Simulation summary

Q: What does PBEsol+DMFT give for Cl substituting for O (Cl_O) (site 9 of 9) in Ba₂V₃O₉ (barium vanadium oxide) (P2₁) (1 in 18)?
A: The highest long-lived on-site d-electron moment in the paramagnetic (PM) phase is 1.912 Bohr magnetons and the instantaneous d-shell moment (maximum over sites) is 2.165 Bohr magnetons.

Task: estimate the HSE06 hybrid DFT result for a neutral Sb-on-In antisite (site 4 of 5) in In5P4Sb (Cm) (30-atom cell, from the pure elements) (remark: doubtful: it includes the strain energy of another functional's geometry).
Answer: E_f 2.24 eV

Q: What does DFT (PBEsol) give for In substituting for Fe (In_Fe) in intermetallic FeIr₃ (Pm3̄m) (1 in 8) (remark: doubtful: the cells may be in different spin or electronic states, so their differences needn't come from the stated change)?
A: The unit-cell parameter a is 3.791 Å, the mean distance between the dopant and its 12 nearest neighbours is 2.763 Å and the relative change in volume per atom is 3.647 %.

Q: What does HSE06 hybrid DFT give for RbCl₂ (rubidium chloride) (I4/mmm)?
A: The volume is 38.7 Å³ per atom.

Task: estimate the DFT (PBEsol) result for Al₂PAs (100) (Pmn2₁) (3.9 Å film).
Answer: electron affinity (EA) 3.82 eV

Q: What does HSE06 hybrid DFT give for Cu2ZnGeTe4 (I-4)?
A: The calculated E_LUMO − E_HOMO is 0.597 eV.

Task: estimate the rev-vdW-DF2 result for the (101̄0) surface plane of La₂Rh₃Ge (lanthanum rhodium germanide) (P6₃/mmc) (9.7 Å film).
Answer: vacuum work function 3.13 eV

Q: What does HISS give for Ni substituting for Ir in Hf2TaIr (P4/mmm) (1 in 8)?
A: The D(E) averaged from about 0.4 eV below to about 0.4 eV above EF is 0.597 states/eV per atom.